{"formula": "MgCd3S3Te", "sg": "Pmn21", "case": "on the lattice of MgHg3S3Te", "xc": "PBEsol", "remark": "without LO-TO splitting", "maximum zone-center phonon frequency (no LO-TO splitting) [cm^-1]": 327}